At the r2SCAN meta-GGA level, Cs3KAs2O5 (Cm) shows an electrons per atom (filled shells, Cs 5p) of 5.9, a band centre from the valence band top (filled shells, Cs 5p) of -7.83 eV, an electrons per atom (filled shells, K 3p) of 6.0, a band centre from the valence band top (filled shells, K 3p) of -13.48 eV, an electrons per atom (filled shells, As 4s) of 1.2 and a band centre from the valence band top (filled shells, As 4s) of -7.27 eV.
According to r2SCAN meta-GGA, IrTiYO6 (C2/c, No. 15) has a cohesive energy with spin-orbit coupling of 6.07 eV/atom.